DFT results

Al2O3(0001) (α phase, bare surface), reaction Al* + WCl6(g) → [1 W in Al's place, with 3 Cl adsorbed]* + AlCl3(g) at a top Al atom (originally bonded to 3 O), simulation cell with a 1.37 nm² cross-section parallel to the surface by HSE06-D3(BJ)//r²SCAN+rVV10 (remark: not checked against measurements; the new atom lies far from the old one's site) → reaction energy of the conversion -3.50 eV
bare amorphous HfO2, reaction Hf* + SiF4(g) → [1 Si in Hf's place]* + HfF4(g) at a top Hf atom (originally bonded to 5 O), 1.19 nm² cell by ωB97M-V//r²SCAN+rVV10 (remark: not checked against measurements; one patch of a glass that a learned potential made) → reaction energy of the conversion 1.42 eV